Simulation summary

Crystal & Space group & System & Functional & Calculated maximum gap around the Fermi energy [eV] & Calculated HOMO-LUMO gap [eV] \\
\hline
Cs₆Pt₃CP₅ & P1 & intermediate pair & B3LYP & 1.585 & 1.585 \\